Simulation summary

[r2SCAN+rVV10] glassy TeO2–Li2O (80 mol% TeO2, 20 mol% Li2O) (remark: a learned potential made the glass): harmonic heat capacity (500 K) = 0.504 J/(g K), harmonic heat capacity (600 K) = 0.519 J/(g K)
[r²SCAN] melt-quenched amorphous Co0.67Fe0.11Ta0.1B0.12 (remark: a learned potential made the glass; some cells are partly ordered): harmonic heat capacity (500 K) = 0.366 J/(g K), harmonic heat capacity (600 K) = 0.371 J/(g K)
[r2SCAN+rVV10] glassy silicon aluminum oxynitride (Al/(Si+Al) = 0.37, N/(N+O) = 0.24) (remark: a learned potential made the glass): harmonic heat capacity (500 K) = 0.982 J/(g K), harmonic heat capacity (600 K) = 1.05 J/(g K)
[r²SCAN] melt-quenched amorphous Fe0.71B0.23C0.06 (remark: a learned potential made the glass): harmonic heat capacity (500 K) = 0.540 J/(g K), harmonic heat capacity (600 K) = 0.552 J/(g K)
[r2SCAN+rVV10] glassy Ta0.59Y0.22Si0.19O2.185 (remark: a learned potential made the glass): harmonic heat capacity (100 K) = 0.149 J/(g K), harmonic heat capacity (150 K) = 0.218 J/(g K), harmonic heat capacity (200 K) = 0.270 J/(g K), harmonic heat capacity (250 K) = 0.311 J/(g K), harmonic heat capacity (300 K) = 0.342 J/(g K), harmonic heat capacity (400 K) = 0.385 J/(g K)
[r2SCAN+rVV10] glassy Si0.37Al0.35La0.28O1.685 (remark: a learned potential made the glass): harmonic heat capacity (500 K) = 0.653 J/(g K), harmonic heat capacity (600 K) = 0.686 J/(g K)
[r2SCAN+rVV10] amorphous Si36H35C29 at 2.078 g/cm³ (remark: a learned potential made the glass): harmonic heat capacity (500 K) = 1.24 J/(g K), harmonic heat capacity (600 K) = 1.34 J/(g K)
[r2SCAN+rVV10] amorphous Si50Al40Ti10 oxide (remark: a learned potential made the glass): harmonic heat capacity (500 K) = 0.965 J/(g K), harmonic heat capacity (600 K) = 1.02 J/(g K)
[r2SCAN+rVV10] glassy Zn0.18Ge0.05Te0.77O1.82 (remark: a learned potential made the glass): harmonic heat capacity (500 K) = 0.445 J/(g K), harmonic heat capacity (600 K) = 0.459 J/(g K)
[r²SCAN] melt-quenched amorphous Co0.67Ti0.1B0.05P0.18 (remark: a learned potential made the glass): harmonic heat capacity (500 K) = 0.473 J/(g K), harmonic heat capacity (600 K) = 0.479 J/(g K)
[r2SCAN+rVV10] glassy Ga0.87Sn0.13O1.57 (remark: a learned potential made the glass): harmonic heat capacity (100 K) = 0.190 J/(g K), harmonic heat capacity (150 K) = 0.288 J/(g K), harmonic heat capacity (200 K) = 0.365 J/(g K), harmonic heat capacity (250 K) = 0.424 J/(g K), harmonic heat capacity (300 K) = 0.468 J/(g K), harmonic heat capacity (400 K) = 0.526 J/(g K)
[r2SCAN+rVV10] glassy Ge0.16Si0.07As0.09Se0.68 (remark: a learned potential made the glass): harmonic heat capacity (500 K) = 0.328 J/(g K), harmonic heat capacity (600 K) = 0.331 J/(g K)
[r2SCAN+rVV10] glassy Ta0.8Al0.12Nb0.08O2.38 (remark: a learned potential made the glass): harmonic heat capacity (100 K) = 0.134 J/(g K), harmonic heat capacity (150 K) = 0.198 J/(g K), harmonic heat capacity (200 K) = 0.249 J/(g K), harmonic heat capacity (250 K) = 0.287 J/(g K), harmonic heat capacity (300 K) = 0.317 J/(g K), harmonic heat capacity (400 K) = 0.356 J/(g K)
[r2SCAN+rVV10] glassy silicon lanthanum boron oxynitride (La/(Si+La+B) = 0.21, B/(Si+La+B) = 0.08, N/(N+O) = 0.67) (remark: a learned potential made the glass): harmonic heat capacity (100 K) = 0.175 J/(g K), harmonic heat capacity (150 K) = 0.279 J/(g K), harmonic heat capacity (200 K) = 0.371 J/(g K), harmonic heat capacity (250 K) = 0.449 J/(g K), harmonic heat capacity (300 K) = 0.515 J/(g K), harmonic heat capacity (400 K) = 0.612 J/(g K)
[r2SCAN+rVV10] glassy Ti0.88Si0.12O2 (remark: a learned potential made the glass): harmonic heat capacity (500 K) = 0.835 J/(g K), harmonic heat capacity (600 K) = 0.870 J/(g K)
[r2SCAN+rVV10] amorphous As7Ge7S43Te43 (remark: a learned potential made the glass): harmonic heat capacity (500 K) = 0.307 J/(g K), harmonic heat capacity (600 K) = 0.310 J/(g K)
[r2SCAN+rVV10] glassy aluminum strontium silicon barium oxynitride (Sr/(Al+Sr+Si+Ba) = 0.27, Si/(Al+Sr+Si+Ba) = 0.23, Ba/(Al+Sr+Si+Ba) = 0.05, N/(N+O) = 0.32) (remark: a learned potential made the glass): harmonic heat capacity (100 K) = 0.221 J/(g K), harmonic heat capacity (150 K) = 0.332 J/(g K), harmonic heat capacity (200 K) = 0.424 J/(g K), harmonic heat capacity (250 K) = 0.498 J/(g K), harmonic heat capacity (300 K) = 0.557 J/(g K), harmonic heat capacity (400 K) = 0.640 J/(g K)
[r2SCAN+rVV10] glassy Ta0.64Y0.31Ti0.05O2.165 (remark: a learned potential made the glass): harmonic heat capacity (500 K) = 0.388 J/(g K), harmonic heat capacity (600 K) = 0.402 J/(g K)
[r2SCAN+rVV10] glassy Ga0.63Zn0.32Sn0.05O1.365 (remark: a learned potential made the glass): harmonic heat capacity (100 K) = 0.212 J/(g K), harmonic heat capacity (150 K) = 0.309 J/(g K), harmonic heat capacity (200 K) = 0.384 J/(g K), harmonic heat capacity (250 K) = 0.441 J/(g K), harmonic heat capacity (300 K) = 0.483 J/(g K), harmonic heat capacity (400 K) = 0.538 J/(g K)
[r2SCAN+rVV10] amorphous In71W16Zn13 oxide (remark: a learned potential made the glass): harmonic heat capacity (500 K) = 0.412 J/(g K), harmonic heat capacity (600 K) = 0.424 J/(g K)
[r2SCAN+rVV10] glassy Zr0.56Ba0.44O1.56 (remark: a learned potential made the glass): harmonic heat capacity (500 K) = 0.430 J/(g K), harmonic heat capacity (600 K) = 0.441 J/(g K)
[r²SCAN] melt-quenched amorphous Fe–Hf–W (70 at.% Fe, 20 at.% Hf and 10 at.% W) (remark: a learned potential made the glass; some cells are partly ordered): harmonic heat capacity (100 K) = 0.165 J/(g K), harmonic heat capacity (150 K) = 0.210 J/(g K), harmonic heat capacity (200 K) = 0.232 J/(g K), harmonic heat capacity (250 K) = 0.244 J/(g K), harmonic heat capacity (300 K) = 0.251 J/(g K), harmonic heat capacity (400 K) = 0.258 J/(g K)
[r2SCAN+rVV10] glassy Si0.69Zr0.16Al0.15O1.925 (remark: a learned potential made the glass): harmonic heat capacity (500 K) = 0.851 J/(g K), harmonic heat capacity (600 K) = 0.902 J/(g K)
[r2SCAN+rVV10] amorphous Si77Al13La10 oxide (remark: a learned potential made the glass; the cells have voids): harmonic heat capacity (100 K) = 0.237 J/(g K), harmonic heat capacity (150 K) = 0.367 J/(g K), harmonic heat capacity (200 K) = 0.476 J/(g K), harmonic heat capacity (250 K) = 0.566 J/(g K), harmonic heat capacity (300 K) = 0.641 J/(g K), harmonic heat capacity (400 K) = 0.754 J/(g K)